DFT results

amorphous HfO2 slab bearing 6.7 OH per square nanometer of surface, band of the Hf-O stretch of OH bonded to two Hf (one mode per cell) at the reacting site before the step O-H* + O-HfCl3* → (O)2HfCl2* + HCl (earlier: HfCl4 binds at O-H and loses Cl as HCl), 1.2 nm² cell | r2SCAN+rVV10 (remark: such values missed their lab check in r2SCAN+rVV10; one small patch, and a learned potential made the glass; less sure, as it couples to atoms that were held) | harmonic vibrational frequency 542 cm^-1 | harmonic wavenumber ν̃ of the deuterated analogue (D instead of H) 501 cm^-1
diamond cubic Si (Fd-3m, #227), substitutional Al neighboring substitutional Al, net spin 1 μB at charge -1 and 0 μB at charge -2 | DD-r2SCAN (remark: the pair isn't bound at some charges; such barriers missed their lab check, and real ones can be far lower) | classical barrier to electron trapping by the defect in charge state -1, from configuration-coordinate curves 0.01 eV | Marcus electron-capture barrier, q = -1 0.01 eV | Marcus barrier for hole capture in charge state -2 0.98 eV